First-principles data

[DFT-LDA] triclinic GaSiGe2 (P1), neutral germanium interstitial (Ge_i), 32-atom cell, from the pure elements (remark: doubtful): defect formation energy = 0.85 eV
[PET-OMat-S (machine-learned potential)] rhombohedral silver bismuth sulfide (R-3m), neutral vacancy on the bismuth sublattice (VBi), 28-atom cell, from the pure elements: defect formation energy = 1.66 eV
[DFT (PBEsol)] orthorhombic Na2ZnS2 (Ibam), neutral zinc-on-sodium antisite defect (ZnNa), 30-atom cell, from the pure elements (remark: doubtful: it includes the strain energy of another functional's geometry): defect formation energy = 2.97 eV
[optB88-vdW] orthorhombic ordered GaSe0.75S0.25 (Imm2), neutral vacancy on the selenium sublattice (VSe) (site 1 of 3), 32-atom cell, from the pure elements (remark: doubtful: it includes the strain energy of another functional's geometry): defect formation energy = 2.65 eV
[SevenNet-0 (machine-learned potential)] Hf2CSn MAX phase (P63/mmc), neutral C vacancy, 32-atom cell, from the pure elements: defect formation energy = 2.86 eV
[LAK] HfSnGe2O8 (Cmm2), neutral O vacancy (site 2 of 4), 24-atom cell, from the pure elements (remark: doubtful: it includes the strain energy of another functional's geometry): defect formation energy = 5.24 eV
[SevenNet-0 (machine-learned potential)] GaAl4P4As (Cm), neutral Al vacancy (site 1 of 4), 30-atom cell, from the pure elements: defect formation energy = 3.36 eV
[SevenNet-l3i5 (machine-learned potential)] monoclinic ordered Ge0.25Si0.75 (C2), neutral interstitial fluorine (F_i), 24-atom cell, Si-rich: defect formation energy = -2.39 eV
[MACE-MPA-0 (machine-learned potential)] trigonal InGa2Al3N6 (P3m1), neutral gallium-on-aluminum antisite defect (GaAl) (site 3 of 3), 36-atom cell, from the pure elements: defect formation energy = 1.84 eV
[DFT (PBEsol)] NiAs-type PtSn (P63/mmc), neutral Sn vacancy, 32-atom cell, Sn-rich: defect formation energy = 2.73 eV
[MACE-MPA-0 (machine-learned potential)] Ga2SeS, neutral Se vacancy in a sheet, 48-atom cell, from the pure elements: defect formation energy = 2.13 eV
[MACE-MPA-0 (machine-learned potential)] tetragonal ordered Hf0.5Ti0.5O2 (I-4m2), neutral vacancy on the hafnium sublattice (VHf), 30-atom cell, from the pure elements: defect formation energy = 15.85 eV
[DFT (PBEsol)] galena (PbS) (Fm-3m), neutral S vacancy, 54-atom cell, S-rich: defect formation energy = 2.16 eV
[SevenNet-0 (machine-learned potential)] face-centered cubic gold, neutral interstitial oxygen (O_i), 27-atom cell, from the pure elements: defect formation energy = 0.78 eV
[r2SCAN meta-GGA] hexagonal ZrOs2 (P63/mmc), neutral vacancy on the zirconium sublattice (VZr), 36-atom cell, Os-rich (remark: doubtful: it includes the strain energy of another functional's geometry): defect formation energy = 2.76 eV
[DFT (PBE)] monoclinic TiWAl6 (C2/m), neutral interstitial nitrogen (N_i), 24-atom cell, from the pure elements: defect formation energy = 0.21 eV